First-principles data

At the PBE0-D3(BJ) on r2SCAN+rVV10 geometries level, the reaction Si-O + H2O → Si-OH + H-O of one molecule with one Si-O bond in low-density non-crystalline SiO<sub>2</sub> (lowest value found among bonds of this type) (remark: barely checked against measurements; the glass is a bond-switching model; probably about 0.2 eV too low, to judge by coupled cluster on molecules) shows a barrier height ΔE‡ relative to the infinitely separated molecule and glass of 0.49 eV.
At the HSE06-D3(BJ)//r2SCAN+rVV10 level, the reaction N-H* + HfCp(NMe2)3 → N-Hf(C5H5)(NMe2)2* + HNMe2 (HfCp(NMe2)3 = (cyclopentadienyl)tris(dimethylamido)hafnium) at a full inhibitor layer of acetic acid (bound by AcOH + NH2* → C2H3O2* + NH3; 4.3 per nm²) on a-Si<sub>3</sub>N<sub>4</sub> slab terminated by NH<sub>2</sub> (4.3 nm⁻²) and NH (4.3 nm⁻²) (supercell area of 1.16 nm²) (remark: not checked against measurements; from a constrained structure, not a true saddle; its edge-sharing tetrahedra may be unusually reactive; one patch of a glass that a learned potential made; the slab has a lower form) shows a transition-state energy relative to the separated reactants of 1.36 eV, an activation barrier from the adsorbed state of 2.26 eV and an E<sub>TS</sub>(inhibited) − E<sub>TS</sub>(uninhibited), each at its best site of 1.96 eV.